{"compound": "perovskite (CaTiO3)_8 containing 1 Ca-site Sr and 1 Ti-site Zr", "system": "single quasirandom supercell with P1 symmetry at zero stress", "method": "r2SCAN+rVV10", "remark": "not checked against measurements", "average bond length at the Ca sites [Å]": 2.476, "minimum Ca bond distance d_min [Å]": 2.302, "Ca effective coordination number": 7.6, "largest deviation of Ca from its ideal lattice site [Å]": 0.30, "average bond length at the Sr sites [Å]": 2.602, "minimum Sr bond distance d_min [Å]": 2.412}
{"compound": "bixbyite In2O3", "system": "V_In-Ga_In complex, charge -1, on the In site with 6 O at 2.13 to 2.23 Å, atom: O with 1 O at 1.50 Å and 2 In at 2.26 to 2.29 Å, 1.9 Å from the defect", "method": "r²SCAN", "QTAIM atomic charge of O in the ground state [e]": -0.68, "O Bader charge variation ΔQ with respect to the perfect lattice [e]": 0.61}